Calculated properties

one V atom on free-standing pristine monolayer 1T-HfSe2, where it lands, in a periodic sheet of 48 atoms
functional: HSE06+rVV10 on r2SCAN+rVV10 geometries
remark: the spin state depends on the k-mesh
highest filled level relative to the vacuum (on the atom's side): -4.81 eV
lowest empty level relative to the vacuum (on the atom's side): -4.52 eV

α-Si3N4 [P31c], point defect Fe_i
functional: r2SCAN with HSE06 band edges
remark: a lower state may be missing
zero phonon line (electron capture at charge +2): 4.33 eV
relaxation energy (electron capture at charge +2): 0.64 eV
mean phonon energy (electron capture at charge +2): 76 meV
classical barrier to nonradiative capture (electron capture at charge +2): 5.28 eV
emission width at 300 K (electron capture at charge +2): 0.55 eV

MgO, point defect Co_Mg, in its lowest form at each charge
functional: DD-r2SCAN
remark: the supercell may bias an open shell's anisotropy; not checked against measurements
slope of the formation energy with tensile biaxial strain in the (001) plane (charge 0): -15 meV/%
slope of the formation energy with tensile strain under uniaxial stress along [110] (charge 0): -7 meV/%

InGaZnO4 [P2/m], interstitial Ga, Ga and Zn ordered in rows, charge +2, spin 1/2, about Cs symmetry, nucleus: Ga with 4 O at 1.86 to 1.93 Å and 1 In at 2.47 Å, part of the defect, 2.47 Å from the atom with the most spin
functional: PBEsol on HSE06 geometries
remark: this charge is never the stable one; the isotropic part lacks core polarization
isotropic ⁶⁹Ga hyperfine coupling a: 747 MHz
axial ⁶⁹Ga hyperfine coupling b (A∥ = a + 2b): 23.6 MHz

amorphous Si2N2O slab bearing NH2 (1.7 nm⁻²), OH (3.4 nm⁻²) and NH (3.4 nm⁻²), reaction NH2* + BuSH → SBu* + NH3 (BuSH = butanethiol), 1.18 nm² cell, gas at 10 Pa
functional: transition-state theory on HSE06-D3(BJ)//r2SCAN+rVV10
remark: r2SCAN+rVV10 missed its lab check on sticking probabilities; its edge-sharing tetrahedra may be unusually reactive; one patch of a glass that a learned potential made; the slab has a lower form
log10 of the net rate per site in s⁻¹, ignoring competing reactions (150 °C): -7.2
log10 of the net rate per site in s⁻¹, ignoring competing reactions (250 °C): -6.1
log10 of the net rate per site in s⁻¹, ignoring competing reactions (350 °C): -5.4
log10 of the net rate per site in s⁻¹, ignoring competing reactions (450 °C): -4.8

InP, point defect B_In, neutral, 1e20 defects/cm³
functional: PBEsol (partly with r2SCAN force constants) + T-matrix and Boltzmann transport
remark: the same calculation in r2SCAN missed its lab check
mean phonon-defect scattering rate from the force-constant change alone (0.5 THz): 0.051 ns⁻¹
mean phonon-defect scattering rate from the force-constant change alone (1 THz): 1.4 ns⁻¹
mean phonon-defect scattering rate from the force-constant change alone (1.5 THz): 17 ns⁻¹
mean phonon-defect scattering rate from the force-constant change alone (2 THz): 64 ns⁻¹
mean phonon-defect scattering rate from the force-constant change alone (3 THz): 62 ns⁻¹

gas-phase dissociative electron attachment e⁻ + MeOCH2CH2OMe → CH3OCH2CH2 + OCH3⁻, parent molecule: 1,2-dimethoxyethane
functional: ωB97M-V//ωB97X-D3(BJ)
remark: not checked against measurements
thermochemical threshold energy at 0 K: 2.07 eV

wurtzite AlN with Zn on 8.33% of the cation sites and Si on 8.33% of the cation sites, (0001) film at +2% biaxial strain, one quasi-random Al40Zn4Si4N48 cell
functional: DFT-PBEsol
remark: not checked against measurements
longitudinal sound speed along c at open circuit: 9.88 km/s

pristine monoclinic ZrO2(-111), reaction Zr* + 2 AlCl3(g) → [2 Al in Zr's place, with 2 Cl adsorbed]* + ZrCl4(g) at a top Zr atom (originally bonded to 6 O), 1.33 nm² cell
functional: RPBE//r2SCAN+rVV10
remark: not checked against measurements
reaction energy of the conversion: -1.99 eV

reaction AlCpCl* → AlCl* + (Cp)* on Al/Sc-terminated Al3Sc(111)
functional: harmonic transition-state theory on optB88-vdW//rev-vdW-DF2
remark: the same calculation in rev-vdW-DF2 missed its lab check on barriers
log10 of the forward rate constant in s⁻¹ (200 °C): 8.6
log10 of the forward rate constant in s⁻¹ (300 °C): 9.2
log10 of the forward rate constant in s⁻¹ (400 °C): 9.7
log10 of the backward rate constant in s⁻¹ (300 °C, per site at unit coverages): 4.6

Ge dangling bond with two Ge and one O back bonds near the Ge(001)/SiO2 interface, 0.6 Å into the Ge from interface 1, total charge 0, reaction: Ge• + HF → Ge-F + H
functional: RPBE
remark: one path at one site in one model; the released atom ends up bonded, not free; not checked against measurements
energy of the final state relative to the neutral dangling bond alone and HF in the gas: 0.93 eV
reaction energy from separated reactants to separated products: 1.48 eV

gas-phase reaction Al(CH3CH(CH2)CH3)2(EtCp) → Al(CH3CH(CH2)CH3)(EtCp)(CH3) + CH3CHCH2
functional: transition-state theory on r2SCAN-D4//PBE0-D3(BJ) with Lindemann falloff
remark: the same calculation in ωB97M-V missed its lab check on main-group rates; a bond opens before this saddle, over an unknown barrier
log10 of an upper bound on the rate constant in s⁻¹ (300 °C, in 100 Pa of N2): -1.6